First-principles data

crystal; symmetry; system; theory; remark; result
amorphous In-Ga-Zn oxide (In:Ga:Zn = 3:1:2); -; "O atom (neighbours Zn at 1.98 Å (which has 5 O), In at 2.06 Å (5 O), In at 2.18 Å (5 O); 3.78 Å from the defect) at an O vacancy with one H 4.4 Å away (charge -1; as H on metal; the missing O was bonded to 3 In; the metals nearest to the vacant site are In at 1.5 Å, In at 2.2 Å, Ga at 2.5 Å, In at 2.7 Å and In at 3.5 Å)"; r²SCAN ΔSCF; "not checked against measurements; a learned potential made the glass; it may ionize in a larger cell; metals trap two of the electrons, and in HSE06 such forms are almost never as stable as charge +1; includes a lasting rearrangement of the glass; without the cell's charged background, about 0.2 eV higher per unit of positive charge"; O 1s core-level shift (CLS) from the mean O binding energy in the pristine film -0.89 eV
a-HfO2/a-In3GaZn2O8 stack; -; "O atom (bonded to 1 Al at 1.88 Å, 1 Zn at 1.94 Å and 1 In at 2.11 Å; bonded to the added Al; 1.3 Å into the amorphous In3GaZn2O8 from the interface) at Al on In's site with added H (charge +1; 0.6 Å into the amorphous In3GaZn2O8 from the interface) in a stack"; PBEsol ΔSCF on HSE06 geometries; "atoms' shifts narrowly missed their lab check; one small model of the interface"; "O 1s BE shift (reference: mean peak position inside the amorphous In3GaZn2O8, defect absent) -0.03 eV; initial-state (IS) core-level shift ΔE_IS of O 1s, with the mean binding energy inside the defect-free amorphous In3GaZn2O8 taken as zero -0.17 eV; core-hole screening part of the oxygen 1s XPS peak shift from the mean position inside the defect-free amorphous In3GaZn2O8 layer 0.14 eV"
amorphous In-Ga-Zn-O (In:Ga:Zn = 1:1:4); -; "O atom (neighbours Zn at 1.95 Å (which has 4 O), Zn at 2.04 Å (3 O), Zn at 2.05 Å (4 O), In at 2.14 Å (5 O); 2.53 Å from the defect) at an O vacancy holding one H (charge +1; as H on metal; the missing O was bonded to 1 In and 3 Zn; nearest metals Zn at 1.8 Å, Zn at 1.8 Å, Zn at 2.0 Å, In at 2.4 Å and Ga at 3.6 Å)"; r²SCAN ΔSCF; "not checked against measurements; a learned potential made the glass; without the cell's charged background, about 0.2 eV higher per unit of positive charge"; O 1s core-level shift (CLS) from the mean O binding energy in the pristine film 0.29 eV
amorphous In-Zn oxide (In:Zn = 1:2); -; "O atom (of a hydroxyl; neighbours In at 2.17 Å (which has 6 O), In at 2.18 Å (6 O), Zn at 2.19 Å (4 O); H at 0.970 Å; 0.97 Å from the defect) at an O vacancy holding two H (charge +2; as one H on metal and a hydroxyl; the missing O was bonded to 1 In and 3 Zn; nearest metals Zn at 1.7 Å, In at 1.9 Å, Zn at 2.2 Å, Zn at 2.7 Å and In at 3.3 Å)"; HSE06 ΔSCF on r²SCAN geometries; "a learned potential made the glass; without the cell's charged background, about 0.2 eV higher per unit of positive charge"; O 1s core-level shift (CLS) from the mean O binding energy in the pristine film 1.99 eV
monoclinic HfO2(001) on amorphous SiO2; -; "O atom (bonded to 4 Hf at 2.08 to 2.29 Å; 2.5 Å from the defect's centre; 2.5 Å into the monoclinic HfO2 from the interface) at an O vacancy (charge 0; 3.4 Å into the monoclinic HfO2 from the interface) in a stack"; r²SCAN ΔSCF on HSE06 geometries; "atoms' shifts narrowly missed their lab check; one small model of the interface"; ΔE_B(O 1s) relative to the same atom in the defect-free system 0.07 eV
amorphous Al2O3 on amorphous InGaZnO4; -; "O atom (bonded to 1 H at 0.96 Å, 1 In at 2.14 Å and 1 Zn at 2.26 Å; bonded to the added H; 4.7 Å into the amorphous InGaZnO4 from the interface) at C on O's site with added H (charge +5; 2.7 Å into the amorphous InGaZnO4 from the interface) in a stack"; r²SCAN ΔSCF on HSE06 geometries; "atoms' shifts narrowly missed their lab check; one small model of the interface; includes a wider rearrangement of the stack; atoms move off their sites"; O 1s BE shift (reference: mean peak position inside the amorphous InGaZnO4, defect absent) 1.82 eV
amorphous In-Zn oxide (In:Zn = 1:5); -; O atom (neighbours Zn at 1.96 Å (which has 4 O), Zn at 1.97 Å (4 O), Zn at 2.02 Å (5 O), In at 2.14 Å (6 O)), defect-free, quenched sample 5; r²SCAN ΔSCF; "not checked against measurements; a learned potential made the glass"; O 1s core-level shift (CLS) from the mean O binding energy in the pristine film -0.13 eV
Ga2O3 in the amorphous phase; -; "O atom (neighbours Ga at 1.83 Å (which has 4 O), Ga at 1.88 Å (4 O), Ga at 1.90 Å (4 O); 3.37 Å from the defect) at an O vacancy holding one H (charge -1; as H on metal; the missing O was bonded to 3 Ga; nearest metals Ga at 1.9 Å, Ga at 2.0 Å, Ga at 2.2 Å, Ga at 3.0 Å and Ga at 3.2 Å)"; r²SCAN ΔSCF; "not checked against measurements; a learned potential made the glass; metals trap two of the electrons; without the cell's charged background, about 0.2 eV higher per unit of positive charge"; O 1s core-level shift (CLS) from the mean O binding energy in the pristine film 0.37 eV
GaN; -; Li_{Ga}-O_{N} complex, charge -1, atom: O with 3 Ga at 1.94 to 1.95 Å and 1 Li at 2.12 Å, part of the defect; HSE06 ΔSCF on r²SCAN geometries; such values missed their lab check; O 1s core-level binding energy shift relative to substitutional O on the N site in charge state +1 -1.30 eV
pristine (0001) facet of hexagonal-phase La2O3; -; "surface O atom (bonded to H and 3 La; 0.4 Å above the adsorbate-free surface's top heavy atom) beside reacted acetylacetone (enol) (split into C5H7O2 (on La) and H (on O)), adsorbed at an areal density of 0.83/nm²"; HSE06 ΔSCF on r²SCAN+rVV10 geometries; "its lab check passed, but had no case like this; the substrate's O line converged slowly; other products may be lower; a little less sure, as it converged slowly"; O 1s BE shift from the substrate signal 2.74 eV
ordered Hf0.5Zr0.5O2; No. 7; N_{O}-Ta_{Hf} complex, polar orthorhombic phase, Hf and Zr in alternate (001) planes, charge -2, on the O site with 2 Hf at 2.13 to 2.25 Å and 2 Zr at 2.13 to 2.26 Å, atom: O with 1 Hf at 2.04 Å, 1 Ta at 2.12 Å, 2 Zr at 2.16 to 2.62 Å, 2 O at 2.49 to 2.56 Å and 1 N at 2.63 Å, 2.1 Å from the defect; r²SCAN ΔSCF; such values missed their lab check; "O 1s binding energy shift with respect to the corresponding site in the pristine bulk -0.19 eV; O 1s XPS chemical shift vs. the mean of all oxygen sites in the defect-free crystal -0.41 eV; O 1s initial-state CLS vs. the equivalent site in defect-free bulk 0.00 eV; screening contribution to the O 1s binding-energy shift with respect to the corresponding site in the pristine crystal -0.19 eV"
SiO2/Si0.75Ge0.25(001) stack with the Si0.75Ge0.25 coherently strained to silicon; -; "O atom (bonded to 2 Si at 1.61 to 1.68 Å with an angle of 134°; 3.3 Å from the defect's centre; 0.8 Å into the amorphous SiO2 from the interface) at a Si dangling bond (backed by three Si) (charge -1; 0.5 Å into the Si0.75Ge0.25 from the interface) in a stack"; HSE06 ΔSCF; "atoms' shifts narrowly missed their lab check; one small model of the interface; the alloy is an ordered stand-in"; ΔE_B(O 1s) relative to the same atom in the defect-free system -0.58 eV
a-Ga-Zn-O (cation ratio Ga:Zn = 1:2); -; "O atom (neighbours Ga at 1.89 Å (which has 5 O), Ga at 1.93 Å (5 O), Zn at 1.95 Å (4 O), Zn at 2.38 Å (4 O); 3.98 Å from the defect) at an O vacancy holding two H (charge 0; as two H on metals; the missing O was bonded to 2 Ga and 1 Zn; nearest metals Zn at 1.7 Å, Ga at 2.3 Å, Ga at 2.3 Å, Zn at 3.4 Å and Ga at 3.4 Å)"; r²SCAN ΔSCF; "not checked against measurements; a learned potential made the glass"; O 1s core-level shift (CLS) from the mean O binding energy in the pristine film 0.14 eV
Si4O5N2/Si(001) interface; -; "O atom (bonded to 2 Si at 1.62 Å with an angle of 175°; 4.9 Å from the defect's centre; 0.5 Å into the amorphous Si4O5N2 from the interface) at an O vacancy (charge 0; 4.7 Å into the amorphous Si4O5N2 from the interface) in a stack"; r²SCAN ΔSCF on HSE06 geometries; "atoms' shifts narrowly missed their lab check; one small model of the interface"; O 1s BE shift (reference: mean peak position inside the amorphous Si4O5N2, defect absent) -0.68 eV
amorphous Ga-Zn oxide (Ga:Zn = 1:5); -; "O atom (neighbours Ga at 1.85 Å (which has 4 O), Zn at 1.94 Å (4 O), Zn at 1.99 Å (4 O); 2.36 Å from the defect) at an O vacancy (charge +2; the missing O was bonded to 1 Ga and 2 Zn; nearest metals Zn at 2.0 Å, Zn at 2.7 Å, Ga at 2.7 Å, Zn at 2.8 Å and Zn at 3.0 Å)"; LAK ΔSCF on r²SCAN geometries; "not checked against measurements; a learned potential made the glass; includes a lasting rearrangement of the glass; without the cell's charged background, about 0.2 eV higher per unit of positive charge"; O 1s core-level shift (CLS) from the mean O binding energy in the pristine film 0.08 eV
a-Ga-Zn-O (cation ratio Ga:Zn = 2:1); -; O atom (neighbours Ga at 1.85 Å (which has 4 O), Ga at 1.86 Å (4 O), Ga at 1.98 Å (4 O)), non-defective cell, melt-quench realization 7; LAK ΔSCF on r²SCAN geometries; "not checked against measurements; a learned potential made the glass"; O 1s core-level shift (CLS) from the mean O binding energy in the pristine film 0.62 eV